First-principles data

- Ru3Pt2Ni(11-20) surface (space group P3m1, No. 156), t_film = 8.1 Å: HISS density of electronic states g(E) within roughly 0.2 eV on either side of the Fermi level 0.717 states/eV per atom